formula, symmetry, case, method, remark, result
IGZO, P2/m, "Al_{Ga}-Oᵢ, Ga and Zn ordered in rows, charge +1, spin 1/2, about Cs symmetry, nucleus: O with 1 Zn at 2.00 Å and 3 In at 2.15 to 2.18 Å, 3.77 Å from the atom with the most spin, mean of 2 alike", r2SCAN on HSE06 geometries, -, ¹⁷O CQ 0.76 MHz; Voronoi atomic spin population ρ 0.041 electrons
"missing O atom with H added, near the boundary of amorphous Al₂O₃ on amorphous InGaZnO₄", -, "within non-crystalline Al₂O₃, 1.2 Å from interface no. 1", TASK, one site in one model; one charge is only metastable; the glass itself may hold the carrier; the passivant doesn't stay bonded at the defect; includes a wider rearrangement of the stack; the same calculation in HSE06 missed its lab check, "ε(+3/+2) − E_VBM, a-InGaZnO₄ 3.13 eV"
gas-phase reaction [Sc(OH)3]2 → 2 Sc(OH)3, -, -, a collision-limit estimate on CCSD(T)//PBE0-D3(BJ), not checked against measurements, upper bound on log10(k∞/s⁻¹) at 200 °C -13.1; upper bound on log10(k∞/s⁻¹) at 300 °C -7.5; upper bound on log10(k∞/s⁻¹) at 400 °C -3.6
gas-phase reaction BiCl2(NH2) → BiCl2 + NH2, -, -, a collision-limit estimate on ωB97M(2)//PBE0-D3(BJ), not checked against measurements, upper bound on log10(k∞/s⁻¹) at 200 °C -8.7; upper bound on log10(k∞/s⁻¹) at 300 °C -4.1; upper bound on log10(k∞/s⁻¹) at 400 °C -0.9
gas-phase DEA channel BH₂(OH₂) + e⁻ → BH₂⁻ + H₂O, -, -, r2SCAN-D4//ωB97X-D3(BJ), not checked against measurements; a ground state's spin is unsure; the neutral has a lower form, thermochemical reaction threshold ΔE(0 K) 0.18 eV
tantalum, Im3̄m, Ca_{Ta}, RPBE + defect scattering theory, -, dρ_0/dc (c → 0) 5.94 μΩ cm per at.%
decomposition of surface-bound COOH to surface-bound COH and oxygen adatom on Co(0001), -, -, rev-vdW-DF2, this method missed its lab check, forward activation barrier from the adsorbed reactant 0.88 eV
α-cristobalite SiO₂(101) slab with single (Q3) silanols at a coverage of 4.9 nm⁻², -, "surface O atom (bonded to Si, and to Si of the adsorbate; 0.4 Å below the adsorbate-free surface's top heavy atom) beside the adsorbed product of the step O-Si(nPr)(OMe)2* + H2O → O-Si(nPr)(OH)(OMe)* + MeOH (earlier: Si(nPr)(OMe)3 binds at O-H and loses OMe as MeOH), areal coverage of 0.61 per square nanometer", r2SCAN ΔSCF on r2SCAN+rVV10 geometries, "its lab check passed, but had no case like this; the product may have lower forms", "EB(O 1s) (adsorbate-free surface E_vac = 0, calibrated to one experimental line) 537.78 eV; O 1s BE shift from the substrate signal -0.20 eV; O 1s BE shift from the substrate line (initial-state part only) -0.12 eV; O 1s XPS shift due to final-state effects, measured from the substrate's own peak -0.08 eV"